monoclinic zirconia, F_O–Si_Zr, +1 charge state, on the oxygen site with 3 zirconium neighbors between 2.05 and 2.16 Å
functional: r2SCAN
Bader charge of one Zr atom 3.1 Å from the defect center: 2.67 e
Bader charge of one Zr atom 3.2 Å from the defect center: 2.68 e
Bader charge of one O atom 3.2 Å from the defect center: -1.36 e
Bader charge of one Zr atom 3.3 Å from the defect center: 2.66 e
Bader charge of one O atom 3.4 Å from the defect center: -1.30 e
Bader charge of one O atom 3.7 Å from the defect center: -1.35 e